Nb3WMo6(010) surface (space group P2_1/m), slab thickness = 6.7 Å | HSE12s | density of states within about 0.2 eV of the Fermi level 0.811 states/eV per atom
Fe3Ge (space group Fm-3m), molybdenum substituting for iron (Mo_Fe) (next to 4 Fe and 4 Ge), 1 in every 24 substituted | DFT (r2SCAN) | substitution energy 0.36 eV
Mg4La3(101) surface (space group I4/mmm), slab thickness = 10.3 Å | DFT (PBEsol) | density of states within about 0.2 eV of the Fermi level 1.085 states/eV per atom
Mg5Rh6Bi (space group Cmmm), (010) surface, 13.2 Å film | hybrid DFT (HSE06) (remark: doubtful: it includes the strain energy of another functional's geometry) | surface energy 1.76 J/m²
Ti2VMo2, thin film exposing the (0001) face, thickness ≈ 14 Å, indices referred to the ordered cell, Sc substituted for the outermost Ti | DFT (PBEsol) | computed band gap 0.00 eV
Rh2NiAl (space group P4/mmm), silicon substituting for aluminum (Si_Al), 1 in every 8 substituted | MVS (remark: doubtful: the average over energy may be far from the value at the Fermi level itself, and can even change the other way) | density of states within about 0.4 eV of the Fermi level 0.988 states/eV per atom
Hf6NiSe2 (space group P31m), neutral nickel interstitial (Ni_i), supercell of 27 atoms | hybrid DFT (HSE06) | density of states within about 0.4 eV of the Fermi level 0.490 states/eV per atom
Ga4Al2PAs5 (space group Pm), neutral Ga vacancy (site 2 of 4), 24-atom cell, from the pure elements | PET-OMat-S+D3(BJ) (machine-learned potential) | formation energy 3.58 eV
NbWMo2Si8 (space group I4/mmm) | optB88-vdW | density of states within about 0.4 eV of the Fermi level 0.237 states/eV per atom
LaIr2B2C (space group I4/mmm), (100) surface, 3.8 Å film | vdW-DF-cx (remark: doubtful) | density of states within about 0.2 eV of the Fermi level 0.641 states/eV per atom
ScInGe2O7 (space group C2), Zr substituting for Sc, 1 in 4 | DFT-LDA (remark: doubtful: it includes the strain energy of another functional's geometry) | substitution energy 1.22 eV
PtAg2(10-11) surface (space group P-3m1), slab thickness = 11.4 Å | DFT (r2SCAN) | surface energy 1.45 J/m²
Fr2AsCl5 (space group I4mm), neutral missing chlorine atom (V_Cl) (site 1 of 2), supercell of 32 atoms | r2SCAN+rVV10 | net spin moment of the cell 1 μB | largest spin moment on one atom 0.477 μB
KAuBr6 (space group P-1), neutral K vacancy, 32-atom cell | DFT (r2SCAN) (remark: doubtful: the moment doesn't fit the electron count, so bands are partly filled on this k-mesh) | net spin moment of the cell 0.726 μB | largest spin moment on one atom 0.038 μB
BaPdAgZn(11-20) surface (space group R3m), slab thickness = 11.2 Å | r2SCAN+D3(BJ)-ATM | surface energy 0.88 J/m²
ZnTiN2 (space group I-42d), neutral zinc-on-nitrogen antisite defect (Zn_N), 40-atom supercell, elemental reference states | hybrid DFT (HSE06) (remark: doubtful: it includes the strain energy of another functional's geometry) | formation energy 6.28 eV